Computed values

amorphous SiO2 with a surface OH density of 4.1 nm⁻², reaction O-H* + O-Ga(OH)2* → (O)2Ga(OH)* + H2O (condensation; following O-H* + GaMe3 → O-GaMe2* + CH4 and then O-GaMe2* + H2O → O-GaMe(OH)* + CH4 and then O-GaMe(OH)* + H2O → O-Ga(OH)2* + CH4; the grafted Ga is bonded to one O and one OH of the surface), 1.45 nm² cell / HSE06-D3(BJ)//r2SCAN+rVV10 (remark: one patch of a glass that a learned potential made) / computed gap of the thin slab with its surface states (before the step) 7.00 eV / highest occupied level of the slab (before the step, relative to vacuum) -8.57 eV / lowest unoccupied level of the slab (before the step, relative to vacuum) -1.56 eV / computed gap of the thin slab with its surface states (at the transition state) 7.27 eV / computed gap of the thin slab with its surface states (after the step, with any gaseous product gone) 7.04 eV / highest occupied level of the slab (after the step, with any gaseous product gone, relative to vacuum) -8.97 eV
Cl-terminated Si0.5Ge0.5(100)-(2×1) with one Cl per dimer atom, etch step (*Si)SiCl3 → *SiCl + SiCl2(g) (SiCl2 leaving; once the site has reacted with 2 Cl2), at the Si that starts bonded to Cl at 2.05, Cl at 2.05, Cl at 2.06 and Si at 2.46 Å, whose 2.06 Å bond breaks, whose 2.46 Å bond breaks, 1.22 nm² cell / HSE06-D3(BJ)//r2SCAN+rVV10 (remark: includes the strain of a crowded layer; its k-points omit Γ, so the gap may be too wide; one random arrangement of the alloy) / computed gap of the thin slab with its surface states (before the step) 2.05 eV / highest occupied level of the slab (before the step, relative to vacuum) -6.64 eV / lowest unoccupied level of the slab (before the step, relative to vacuum) -4.59 eV